DFT results

formula; space group; system; functional; result
CeHf3O8; P-1, #2; valence-band holes; r2SCAN with spin–orbit coupling; peak relaxation-time-normalized power factor at 900 K 16 ×10¹⁰ W/(m K² s)
CrCoP2; Pmn2_1, #31; -; r2SCAN with spin–orbit coupling; "anisotropy constant K 0.21 MJ/m³; magneto-crystalline anisotropy energy E_MCA 0.066 meV per magnetic atom; anisotropy field Ba 1.1 T; hardness parameter κ 1.01"